Within PBEsol, rhombohedral Cr2MnGeS6 (R3) (R3 configuration, 25% heteroatomic pairs) is found to have a volume of 16 Å³/atom.
Within SevenNet-l3i5 (machine-learned potential), triclinic ZnCdMgSe2S (P1) (P1 configuration, 56% heteroatomic pairs) is found to have a shear modulus (Hill average) of 16.74 GPa, a Young's modulus (Hill average) of 45.21 GPa, a highest zone-centre vibration of the computed cell of 319.2 cm⁻¹, an energy relative to the C2 order of -0.097 meV/atom, a Poisson's ratio (Hill average) of 0.351 and a longitudinal speed of sound in a polycrystal of 4.134 km/s.